* Cu7S4 in P-43m, (100) surface: r²SCAN surface formation energy 0.37 J/m²
* Ta3C2 in P6_3mc, hexagonal, (10-10)-oriented surface: r²SCAN workfunction 4.00 eV
* BaInGeF in P4/nmm, tetragonal: r²SCAN+rVV10 bulk modulus B0 48 GPa
* Li2Rh3Sn in P-3m1, (10-13) surface: r²SCAN+rVV10 surface formation energy 1.90 J/m²